* MnFe₃Al₄ (I4/mmm, #139), gap: HSE06, wavelength: 193, period: 100, width: 30, height: 250: Meep, on r2SCAN wire-grid extinction ratio at 193 nm 40.8 dB, wire-grid transmittance at 193 nm 15 %
* Ta₅W₁₁(011) surface (Pm, #6): r2SCAN meta-GGA surface energy 3.29 J/m²